An Al atom (bonded to 2 C and Cl, and to O of the surface) of intact adsorbed AlMe2Cl on a-HfO₂ with F coverage of 6.7 nm⁻² (coverage 0.84 × 10¹⁴ cm⁻²) was studied in PBEsol ΔSCF on r2SCAN+rVV10 geometries (remark: its lab check passed, but had no case like this; one small patch, and a learned potential made the glass; the surface is metastable, as it has a lower form; its calibration, in a metal, may not carry over), where its Al 2p3/2 binding energy (referenced to the vacuum level of the adsorbate-free surface, calibrated to one measured line) equals 78.70 eV. Ni on Si's site in 3C-SiC (F-43m) (3C polytype, charge -1, spin 3/2, about Td symmetry, nucleus: C with 3 Si at 1.85 Å and 1 Ni at 1.98 Å, 1.98 Å from the atom with the most spin, mean of 4 alike) was studied in HSE06 hybrid DFT, where its ¹³C hyperfine tensor eigenvalue with the smallest absolute value equals 10.9 MHz, its intermediate-magnitude principal value of the ¹³C hyperfine tensor equals 10.9 MHz, its ¹³C hyperfine principal value A_zz (largest in magnitude) equals 28.4 MHz and its part of the ¹³C hyperfine constant a_iso due to core-electron spin polarization equals -7.16 MHz. The band of the O-H stretch of weakly hydrogen-bonded OH bonded to Hf and Si (one mode per cell) at the reacting site after the step O-H* + O-Hf(OH)3* → (O)2Hf(OH)2* + H2O (earlier: HfCl4 binds at O-H and loses Cl as HCl, then H2O replaces the grafted group's Cl with OH, releasing HCl (three times)) on amorphous SiO₂ slab bearing 4.1 OH per square nanometer of surface (1.5 nm² supercell) was studied in rev-vdW-DF2 (remark: such values missed their lab check in r2SCAN+rVV10; one small patch, and a learned potential made the glass; the product may have lower forms), where its ν̃_harm equals 3569 1/cm. Within HSE06 on r2SCAN geometries, an In atom (with a share of the trapped electrons; neighbours O at 2.15, 2.26, 2.28 and 2.31 Å; nearest metal Zn at 2.63 Å; 3.48 Å from the defect) at interstitial H (charge -1; as a hydroxyl; nearest metals Zn at 2.5 Å, Zn at 2.5 Å, In at 2.6 Å, In at 2.9 Å and In at 3.1 Å) in amorphous In-Zn oxide (In:Zn = 1:1) (remark: such values missed their lab check, which had only other elements; a learned potential made the glass; it may ionize in a larger cell; metals trap two of the electrons, and in HSE06 such forms are almost never as stable as charge +1; includes a lasting rearrangement of the glass) is found to have a ¹¹⁵In NMR quadrupolar coupling parameter C_Q of -247 MHz and an electric field gradient asymmetry parameter of 0.23. Within r2SCAN+rVV10, polar orthorhombic (Pca21) HfO2 with Se on 1.56% of the anion sites (stress-free, Hf32O63Se cell, single domain, axis 1 the long one and 3 along the polarization as counted from fluorite) (remark: not checked against measurements) is found to have a C44 of 92 GPa, a C55 of 96 GPa and a C66 of 135 GPa. Within BEEF-vdW on rev-vdW-DF2 geometries, an ordered monolayer of the sulfonic acid C8H18O3S (R-SO3H → RSO3* + ½ H2, R = octyl) on bare Ag(111) (remark: this kind of calculation missed its lab check) is found to have a packing density with the lowest energy per molecule among 3.47, 3.97 and 4.63 of 3.97 molecules/nm². Within transition-state theory on r2SCAN+rVV10, an isolated Au adatom at a close-packed step edge of Pt(100) (remark: this method missed its lab check on barriers; the program warned about an electronic state) is found to have a ledge-diffusion hop rate per path along the step bottom at 25 °C of 190000 s⁻¹, a ledge-diffusion hop rate per path along the step bottom at 100 °C of 5.1e+06 s⁻¹, a ledge-diffusion hop rate per path along the step bottom at 250 °C of 2.2e+08 s⁻¹ and a ledge-diffusion hop rate per path along the step bottom at 400 °C of 1.8e+09 s⁻¹. Within HSE06 hybrid DFT, N-vacancy defect near the interface between Si₃N₄ and GaN(1-100) (distance into GaN from interface 2: 0.5 Å, first coordination shell of 3 Ga and 1 Si) (remark: one site in one model; this method missed its lab check) is found to have a Fermi-contact term A_iso for Ga-69, atom of highest spin density, q = -2 of 2527.2 MHz. The point defect Re_Mg in ordered Mg₀.₂₅Zn₀.₇₅Se (P-43m) (ordered alloy) was studied in HSE06 hybrid DFT (remark: spin-orbit coupling matters here, and is left out; less sure for a partly filled d or f shell; the host's gap may be too narrow), where its transition level ε(2+/+) measured from the VBM equals 0.70 eV, its transition level ε(2+/+) measured down from the CBM equals 1.94 eV, its transition level ε(+/0) measured from the VBM equals 1.66 eV and its transition level ε(+/0) measured down from the CBM equals 0.98 eV. Within r2SCAN meta-GGA, Al3Sc (Pm-3m) (L12 structure, in shear on (111) along [-1-12], other stresses relaxed) is found to have a d(Al–Al) (most elongated Al–Al bond, shear strain γ = 0%) of 2.887 Å, a d(Al–Al) (most elongated Al–Al bond, shear strain γ = 1.4%) of 2.897 Å, a d(Al–Al) (most elongated Al–Al bond, shear strain γ = 3.5%) of 2.914 Å, a d(Al–Al) (most elongated Al–Al bond, shear strain γ = 7%) of 2.948 Å, a d(Al–Al) (most elongated Al–Al bond, shear strain γ = 10.5%) of 2.990 Å and a d(Al–Al) (most elongated Al–Al bond, shear strain γ = 14%) of 3.043 Å. An O atom (bonded to 2 In and 1 Ga; 3.48 Å from the defect) at an O vacancy with one H 2.6 Å away (charge -1; as H on metal; the missing O was bonded to 2 In and 1 Ga; the metals nearest to the vacant site are Ga at 1.6 Å, In at 1.9 Å, In at 2.0 Å, Ga at 3.6 Å and In at 3.7 Å) in amorphous In-Ga-O with In:Ga = 1:1 was studied in r2SCAN meta-GGA (remark: such values missed their lab check; a learned potential made the glass; metals trap two of the electrons, and in HSE06 such forms are almost never as stable as charge +1), where its ¹⁷O quadrupole coupling constant (C_Q) equals 6.54 MHz and its electric field gradient asymmetry parameter equals 0.27. Si3Ge (P-4m2) with P on 1.04% of the Si sites (3.8×10²⁰ cm⁻³) (ordered alloy, periodic array of neutral dopants, site beside 4 Si, at the undoped r2SCAN lattice, site symmetry -42m, no spin-orbit coupling) was studied in TASK on r2SCAN geometries (remark: not checked against measurements; another form is close in energy, and other methods may prefer it), where its band velocity renormalization v/v_undoped at the Fermi surface (corrected for Brillouin-zone folding) equals 1.01, its spectral weight retained by the unfolded band at E_F equals 99 %, its proportion of the band's wavefunction weight on P sites at E = E_F equals 1.0 % and its wavefunction weight of the undoped band on the replaced atom at k_F equals 0.3 %. The band of the N-H stretch of NH bonded to three Ti (7 modes per cell) at the reacting site before the step N-H* + MoO2Cl2 → N-MoO2Cl* + HCl on NH-terminated TiN(111), with NH occupying all the next-layer N sites (0.9 nm² supercell) was studied in GGA-PBEsol (remark: such values missed their lab check in r2SCAN+rVV10; an idealized termination), where its harmonic band position averaged over modes with intensities as weights equals 3420 1/cm. Si_Y-N_O in bixbyite Y₂O₃ (charge +1, C1 symmetry, local vibrational mode: the 2nd highest of 5) was studied in r2SCAN meta-GGA, where its fraction of the mode's kinetic energy on an O atom 1.69 Å from the defect's Si (largest fraction among 3 such atoms) equals 0.41, its fraction of the mode's kinetic energy localized on the defect's Si atom equals 0.33, its KE(O)/KE(mode) for O at 1.69 Å from defect Si (2nd highest ratio of 3 such atoms) equals 0.14, its fractional contribution to the mode's kinetic energy from the 3rd largest contributor of 3 oxygen atoms 1.69 Å from the defect's silicon equals 0.05 and its angle between ⟨110⟩ and the displacement of the defect Si atom equals 16 °. A Zn atom (bonded to 3 O; to 4 O without the defect; 2.57 Å from the defect) at an O vacancy with one H 4.3 Å away (charge -1; as H on metal; the missing O was bonded to 2 In and 2 Zn; the metals nearest to the vacant site are In at 1.7 Å, Zn at 1.9 Å, Zn at 2.0 Å, Zn at 2.6 Å and Zn at 3.3 Å) in non-crystalline In–Ga–Zn oxide with [In]:[Ga]:[Zn] = 1:1:2 was studied in LAK on r2SCAN geometries (remark: such values missed their lab check; a learned potential made the glass; it may ionize in a larger cell; metals trap two of the electrons, and in HSE06 such forms are almost never as stable as charge +1; includes a lasting rearrangement of the glass), where its electric quadrupole interaction constant C_Q(⁶⁷Zn) equals 57.1 MHz. Within PW6B95-D3(BJ)//ωB97X-D3(BJ), the protolytic elimination of HCl from PtCl₂(CO)₂ + HBr to form PtBrCl(CO)₂ in the gas phase (remark: the same calculation in ωB97M-V missed its lab check on transition metals' reaction enthalpies) is found to have an enthalpy of reaction at 298 K of -21.6 kJ mol⁻¹.